Simulation summary

Crystal; Symmetry; Method; Result
LiBH4; I-4; PBE, static, by perturbation theory; "static powder SHG coefficient 0.34 pm/V; largest static nonlinear optical coefficient d for parallel polarisations 0.47 pm/V"
Li2VO3(OH); Pmn2_1; r2SCAN, static, by perturbation theory; "static powder SHG coefficient 2.74 pm/V; maximum static nonlinear optical coefficient d over all directions for parallel polarisations 6.63 pm/V"
Na2SnGeF6; R3m; r2SCAN, static, by perturbation theory; "static powder SHG coefficient 1.21 pm/V; maximum static nonlinear optical coefficient d over all directions for parallel polarisations 2.32 pm/V"
GaSbO3; R3m; r2SCAN, static, by perturbation theory; "static powder SHG coefficient 8.03 pm/V; largest static nonlinear optical coefficient d for parallel polarisations 10.89 pm/V"
SrCa(TeO3)2; P1; r2SCAN, static, by perturbation theory; "static powder SHG coefficient 2.49 pm/V; maximum static nonlinear optical coefficient d over all directions for parallel polarisations 4.16 pm/V"
Li6TiSi2O9; Cmc2_1; r2SCAN, static, by perturbation theory; "static powder SHG coefficient 1.09 pm/V; maximum static nonlinear optical coefficient d over all directions for parallel polarisations 2.67 pm/V"
Zn2(AsO3)(OH); P1; r2SCAN, static, by perturbation theory; "static powder SHG coefficient 1.03 pm/V; maximum static nonlinear optical coefficient d over all directions for parallel polarisations 1.92 pm/V"